First-principles data

| compound | symmetry | case | functional | volume [Å³ per atom] |
|---|---|---|---|---|
| Mn10FeCo | No. 65 | (2+2) SL | MEAM (force field) | 12.2 |
| TaRuGe | No. 62 | - | r²SCAN | 15.3 |